- AgBiTe2 (space group R-3m): PET-OMAD-S (machine-learned potential) (remark: without LO-TO splitting) highest Γ-point phonon frequency 117 cm-1